Calculated properties

rVV10 gives CH4N2S (P21/c) (at 4 GPa) (remark: doubtful) a directionally averaged hole effective mass (harmonic mean) of 1.916 mₑ.

DFT-PBEsol predicts that PdPbF6 (R-3m) (remark: doubtful) has a directionally averaged hole effective mass (harmonic mean) of 2.365 mₑ.

r2SCAN+D3(BJ) predicts that BiSb3S3Te3 (Pm) (remark: doubtful: the gap is so narrow that the bands may be inverted) has a directionally averaged hole effective mass (harmonic mean) of 0.143 mₑ.

rev-vdW-DF2 predicts that InSc3N4 (C2/c) has a directionally averaged hole effective mass (harmonic mean) of 0.570 mₑ.

DFT (LDA) gives PtLaSbO6 (P312) (remark: doubtful) a directionally averaged hole effective mass (harmonic mean) of 2.377 mₑ.

r2SCAN+SOC predicts that MnC18N5H16O4 (P-1) (+1.5% uniaxial strain parallel to [001]) (remark: doubtful) has a directionally averaged hole effective mass (harmonic mean) of 1.427 mₑ.

DFT-r2SCAN predicts that Bi4HgZnRb4Cs4 (C2/m) (pressure: 0.5 GPa) (remark: doubtful) has a directionally averaged hole effective mass (harmonic mean) of 1.190 mₑ.

DFT-PBEsol gives Tl4Ca2SrO9 (R32) (remark: doubtful) a directionally averaged hole effective mass (harmonic mean) of 1.703 mₑ.

DFT-r2SCAN gives MnS (P4_2/mnm) (pressure: 7.5 GPa) a directionally averaged hole effective mass (harmonic mean) of 0.867 mₑ and a maximum site-projected spin moment of 3.669 μB. In experiments on MnS (α, Fm-3m) at ambient pressure, the ordered moment is 5 μB (for Mn, low temperature, neutron diffraction).

optB88-vdW predicts that Be3N2 (P63/mmc) (+1.5% biaxial strain in the (0001) plane) has a directionally averaged hole effective mass (harmonic mean) of 0.809 mₑ, an E(ε) − E(0) of 5.184 meV per atom and an average in-plane stress (tensile positive) of 8.020 GPa.

r2SCAN+D3(BJ)-ATM gives C2N2S (Pbca) (+3% biaxial strain in the (100) plane, other dimensions held) a directionally averaged hole effective mass (harmonic mean) of 5.131 mₑ, an E(ε) − E(0) of 2.110 meV per atom and an average in-plane stress (tensile positive) of 0.584 GPa.

DFT (LDA) predicts that MgAg2SiTe4 (I-42m) (-1% uniaxial strain along [110]) has a directionally averaged hole effective mass (harmonic mean) of 0.205 mₑ.